TiAl (110)/La2TiO5 (010) stack by r²SCAN+rVV10 with HSE06 band edges (remark: this method failed a lab check: a barrier's change between two metals on one substrate) → electron barrier 0.77 eV, hole barrier 4.32 eV
crystalline TaZrC2/amorphous Al2O3 gate stack by r²SCAN (remark: a learned potential made the glass) → work function of the parted electrode 3.259 eV, unrelaxed work of separation 1.626 J/m²
TiAl (101) on rhombohedral oxyfluoride-structured YOF (0001) by r²SCAN+rVV10 with HSE06 band edges → electron barrier 2.02 eV
Y (0001) on rhombohedral perovskite-structured LaAlO3 (10−10) by r²SCAN+rVV10 → spacing 1.17 Å
SrV2O6 (001)/GaGeTe (0001) by r²SCAN+rVV10 with HSE06 band edges → valence offset (film less substrate) -3.48 eV, conduction offset (film less substrate) -0.08 eV
Cmcm NiB(110) on I41/amd TiO2(101) by r²SCAN+rVV10 (remark: this method failed a lab check: work of separation) → work of separation 1.04 J/m²
CuAl2 (110)/cubic CdS (110) junction by r²SCAN+rVV10 → shortest distance across 2.27 Å, interface dipole -0.63 eV
Ni3Al on amorphous Al2O3 by r²SCAN with HSE06 band edges (remark: a learned potential made the glass; doubtful) → hole barrier 4.12 eV
crystalline TiC/amorphous Al2O3 gate stack, with 7 interfacial O atoms per nm² by r²SCAN with HSE06 band edges (remark: a learned potential made the glass; doubtful) → hole barrier 4.156 eV
InP (110) contacted by Hf3Si2 by r²SCAN with HSE06 band edges (remark: this method failed a lab check: a barrier's change between two contacts on one III–V crystal; this method failed a lab check: a barrier's change between two nitrides or other such compounds on Si or Ge) → electron barrier 0.32 eV, hole barrier 1.02 eV
crystalline Nb3AlN4 on amorphous HfO2 with 7 O/nm² between them by r²SCAN (remark: a learned potential made the glass; this method failed its lab check) → effective work function 4.809 eV
Co(0001) on Y2Si2O7(110) (thortveitite structure) by r²SCAN+rVV10 (remark: this method failed a lab check: a work of adhesion's change between two substrates) → work of separation 1.10 J/m², work of adhesion (at most twice the metal's surface energy) 1.10 J/m², contact angle 125 degrees
t-HfO2 (100)/InP (110) junction by r²SCAN+rVV10 → work of separation 0.74 J/m², shortest distance across 2.07 Å, interface dipole -1.57 eV
As in place of Si at the interface of TiC(111) on 4H-SiC(000-1), 3.05×10¹⁴ per cm² by r²SCAN (remark: a nearly equal site gives another shift; an idealized interface; this method failed its lab check on Si and Ge) → energy relative to the main interface site (in place of Si, in the interior of 4H-SiC) 0.15 eV, energy relative to the main interface site (in place of Si, in the sixth atomic layer of 4H-SiC) 0.14 eV, energy relative to the main interface site (in place of Si, in the fourth atomic layer of 4H-SiC) 0.00 eV, energy relative to the main interface site (in place of Si, in the second atomic layer of 4H-SiC) 0.03 eV
Bi2TeO5 (100)/BeTe (110) by r²SCAN+rVV10 with HSE06 band edges → valence offset (film less substrate) -2.38 eV, conduction offset (film less substrate) -1.67 eV
Ge (001) contacted by TaRh3 by r²SCAN with HSE06 band edges (remark: this method failed its lab check) → electron barrier 0.58 eV, hole barrier 0.07 eV